Calculated properties

## bare W(110), reaction C6H6N* + NH3 → aniline + NH2* at a full inhibitor layer of aniline (bound by aniline → C6H6N* + ½ H2; 2.7 per nm²), 1.48 nm² cell
RPBE//r²SCAN+rVV10 results
remark: r2SCAN+rVV10 missed its lab check on layers' densities and losses; includes a rearrangement of the surface
reaction barrier from the adsorbed state: 0.69 eV

## amorphous HfO2 with 6.7 OH per nm², carrying the product of O-H* + MoO2Br2 → O-MoO2Br* + HBr, reaction MoO2Br* + H2 → MoHO2* + HBr, 1.19 nm² cell
optB88-vdW//r²SCAN+rVV10 results
remark: not checked against measurements; one patch of a glass that a learned potential made
reaction barrier from the adsorbed state: 1.18 eV
saddle-point energy relative to the isolated reactants: 1.04 eV
energy of the adsorbed products relative to the separated reactants: 0.99 eV
ΔE_rxn (separated reactants → separated products): 1.44 eV
gaseous product desorption energy: 0.45 eV

## amorphous WO3 with 4.1 OH per nm² (a model of tungsten's native oxide), carrying the product of O-H* + Ru(EtCp)(dmpd) → O-Ru(EtCp)* + Hdmpd, reaction Ru(EtCp)* + H2 → RuH(EtCp)* + H* (with that H on an atom that held the fragment), 1.46 nm² cell
rev-vdW-DF2//r²SCAN+rVV10 results
remark: not checked against measurements; one patch of a glass that a learned potential made; the adsorbed and transition states count from slightly different forms of the surface; the precursor's own reaction is doubtful; the reference surface relaxed to a lower form
reaction barrier from the adsorbed state: 1.22 eV

## methylated amorphous SiO2 (a model of SiOCH), with 2.8 Si-CH3 and 1.4 OH per nm², carrying the product of O-H* + Mo(NMe2)4 → O-Mo(NMe2)3* + HNMe2, reaction Mo(NMe2)3* + H2 → MoH(NMe2)2* + HNMe2, 1.45 nm² cell
optB88-vdW//r²SCAN+rVV10 results
remark: not checked against measurements; a bond of the adsorbed molecule is much longer than in the gas; one patch of a glass that a learned potential made; the reference surface isn't in its lowest form; the reference surface relaxed to a lower form; the slab may have a lower form
reaction barrier from the adsorbed state: 1.24 eV

## Si(110) surface with each topmost Si atom capped by one hydrogen atom, reaction Si3H8 → SiH(SiH3)2* + H* (opening one of the surface's Si-Si bonds), 1.25 nm² cell
ωB97M-V//r²SCAN+rVV10 results
remark: r2SCAN+rVV10 missed its lab check on barriers
reaction barrier from the adsorbed state: 2.87 eV
saddle-point energy relative to the isolated reactants: 2.43 eV

## clean TiN(100) surface, reaction [CHO2]* + Mo(CO)6 → [CHO2]Mo(CO)5* + CO at a full inhibitor layer of HCOOH (bound by HCOOH → CHO2* + ½ H2; 5.6 per nm²), 1.78 nm² cell
rev-vdW-DF2//r²SCAN+rVV10 results
remark: not checked against measurements; from a constrained structure, not a true saddle; its electronic state is in doubt
reaction barrier from the adsorbed state: 1.89 eV

## clean Co(0001), reaction Mo(cht)(CO)3 → C10H7MoO3* + H* (by C-H scission; Mo(cht)(CO)3 = tricarbonyl(cycloheptatriene)molybdenum), 0.84 nm² cell
optB88-vdW//r²SCAN+rVV10 results
remark: r2SCAN+rVV10 missed its lab check on barriers; a higher saddle may lie on the way; a lower path may exist; crowded by its periodic images; other bonds change too
reaction barrier from the adsorbed state: 1.05 eV
saddle-point energy relative to the isolated reactants: -1.40 eV

## bare Ru(0001), reaction Cu(hfac)2 → C10HCuF12O4* + H* (by C-H scission; Cu(hfac)2 = bis(hexafluoroacetylacetonato)copper), 1.57 nm² cell
optB88-vdW//r²SCAN+rVV10 results
remark: r2SCAN+rVV10 missed its lab check on barriers; crowded by its periodic images; the adsorbed molecule has a nearly broken bond
reaction barrier from the adsorbed state: 1.53 eV

## clean Cu(110), reaction Ru(tmm)(CO)3 → C7H5O3Ru* + H* (by C-H scission; Ru(tmm)(CO)3 = tricarbonyl(trimethylenemethane)ruthenium), 1.08 nm² cell
rev-vdW-DF2//r²SCAN+rVV10 results
remark: r2SCAN+rVV10 missed its lab check on barriers; a higher saddle may lie on the way; the adsorbed molecule has a nearly broken bond
reaction barrier from the adsorbed state: 1.11 eV

## β-Si3N4(0001) surface with 6.0 Cl atoms and 6.0 NH groups per nm², reaction N-H* + HfCl4 → N-HfCl3* + HCl, 1.50 nm² cell
optB88-vdW//r²SCAN+rVV10 results
remark: r2SCAN+rVV10 missed its lab check on barriers; a lower path may exist
reaction barrier from the adsorbed state: 3.63 eV
saddle-point energy relative to the isolated reactants: 3.19 eV

## clean Mo(110), reaction MoO2Cl2 → MoO2Cl* + Cl* at a full inhibitor layer of pyridine (bound by pyridine → C5H4N* + ½ H2; 4.6 per nm²), 1.54 nm² cell
optB88-vdW//r²SCAN+rVV10 results
remark: not checked against measurements; the adsorbed precursor is ionized, so this holds only at about one per cell
reaction barrier from the adsorbed state: 0.96 eV

## Co native oxide surface model: wurtzite CoO(0001), 5.7 OH/nm², all bridging, reaction O-[C6H11]* + MoCl5 → O-MoCl4* + [C6H11]Cl* at a full inhibitor layer of 3-hexyne (bound by hexyne + H* → C6H11*; 2.8 per nm²), 1.40 nm² cell
HSE06-D3(BJ)//r²SCAN+rVV10 results
remark: not checked against measurements; a higher saddle may lie on the way; an unconfirmed saddle; its electronic state is in doubt; other bonds change too; the adsorbed precursor is ionized, so this holds only at about one per cell
reaction barrier from the adsorbed state: 2.25 eV

## Si0.5Ge0.5(100)-(2×1), with one H on each dimer atom, reaction Ge-H* + PH2(tBu) → Ge-PH2* + isobutane (PH2(tBu) = (tert-butyl)phosphine), 1.22 nm² cell
rev-vdW-DF2//r²SCAN+rVV10 results
remark: r2SCAN+rVV10 missed its lab check on barriers; a lower path may exist; a structure isn't fully relaxed; one random arrangement of the alloy
reaction barrier from the adsorbed state: 2.70 eV
saddle-point energy relative to the isolated reactants: 2.36 eV

## amorphous TiO2 with 4.1 OH per nm², reaction O-H* + Mo(C6H6)2 → O-Mo(C6H6)(C6H6·H)*, 1.46 nm² cell
HSE06-D3(BJ)//r²SCAN+rVV10 results
remark: r2SCAN+rVV10 missed its lab check on barriers; a lower path may exist; an electron probably moves on adsorption; one patch of a glass that a learned potential made; the adsorbed molecule is an ion; the path was followed in a higher electronic state
reaction barrier from the adsorbed state: 1.46 eV

## amorphous InGaZnO4 with 6.9 OH/nm², reaction Ru(PhEt)(Et-chd) → Ru(PhEt)* + Et-chd (Ru(PhEt)(Et-chd) = (1-ethyl-1,4-cyclohexadiene)(ethylbenzene)ruthenium), 1.16 nm² cell
r²SCAN+rVV10 results
remark: this method missed its lab check on barriers; a lower path may exist; crowded by its periodic images; one patch of a glass that a learned potential made; the saddle may be that of another motion; the slab has a lower form
reaction barrier from the adsorbed state: 1.62 eV

## bare β-Mo2N(001), reaction SiMe3(NMe2) → C5H14NSi* + H* (by C-H scission, on the surface's metal atoms; SiMe3(NMe2) = (dimethylamino)trimethylsilane), 1.44 nm² cell
r²SCAN+rVV10 results
remark: this method missed its lab check on barriers; r2SCAN+rVV10's magnetism here may be an artefact; the slab has a lower form
reaction barrier from the adsorbed state: 0.60 eV
saddle-point energy relative to the isolated reactants: -1.04 eV